DFT results

According to DFT-r2SCAN, Tl2ZnF4 [I4/mmm] (-1% (001) biaxial strain) has a median photon energy hν for optical transitions of 7.764 eV, a strain energy per atom of 1.232 meV per atom and an average in-plane normal stress (+ tensile, − compressive) of -0.951 GPa.

At the r²SCAN+D3(BJ) level, W2MoS2Se2Te2 [P3m1] shows a median photon energy hν for optical transitions of 3.763 eV.

According to DFT-PBEsol, ZrSnSi2O8 [I-4] ((001) biaxial strain, ε∥ = +3%, ε⊥ = 0) has a median photon energy hν for optical transitions of 8.309 eV, a strain energy per atom of 29.56 meV per atom and an average in-plane normal stress (+ tensile, − compressive) of 15.54 GPa.

At the TASK level, orthorhombic SiS2 [Ibam] shows a median photon energy hν for optical transitions of 9.117 eV.

At the DFT-HSE06 level, HfSi3C4 [Amm2] (Amm2 ordered phase) shows a median photon energy hν for optical transitions of 6.921 eV.

At the EV93 level, MoO3-II shows a median photon energy hν for optical transitions of 5.411 eV.

According to DFT-r2SCAN, Cu2MgSiSSe3 [Cm] (lattice fixed to that of Cu2MnSiSSe3) has a median photon energy hν for optical transitions of 5.648 eV.

According to HSE06+BSE, SnGe3Se3Te [Amm2] (+1% (100) biaxial strain) has a median photon energy hν for optical transitions of 1.795 eV.